First-principles data

Q: What does DFT-r2SCAN give for lithium fluoride (Fm-3m, cubic) (in tension along [111], other stresses relaxed) (remark: not checked against measurements; approximate; only a few wavevectors were tested)?
A: The true stress at the first instability (an elastic one) is 21.8 GPa and the engineering tensile strain at the first instability is 16.1 %.

Q: What does DFT-r2SCAN give for Ag (Fm-3m) (in tension along [100], other stresses relaxed) (remark: not checked against measurements; approximate; only a few wavevectors were tested)?
A: The true stress at the first instability (an elastic one) is 5.77 GPa and the engineering tensile strain at the first instability is 10.2 %.

Q: What does DFT-r2SCAN give for Ga2O3 (C2/m) (β-gallia-type structure, axes b < c < a, β = 104°, in compression along [001], other stresses relaxed) (remark: not checked against measurements; approximate; only a few wavevectors were tested)?
A: The true stress at the first instability (an elastic one) is 27.9 GPa and the engineering compressive strain at the first instability is 10.8 %.

Q: What does DFT-r2SCAN give for palladium silicide (P-62m, hexagonal) (Fe2P-type structure, in shear on (01-10) along [0001], other stresses relaxed) (remark: not checked against measurements; approximate; only a few wavevectors were tested)?
A: The true stress at the first instability (an elastic one) is 7.87 GPa and the engineering shear strain at the first instability is 8.1 %.

Q: What does DFT-r2SCAN give for lithium tantalate (R3c, rhombohedral) (LiNbO3-type structure, in biaxial tension in (11-20), equal strains in the plane, free along its normal) (remark: not checked against measurements; approximate; only a few wavevectors were tested)?
A: The true stress at the first instability (an elastic one) is 13.6 GPa and the engineering biaxial strain at the first instability is 6.7 %.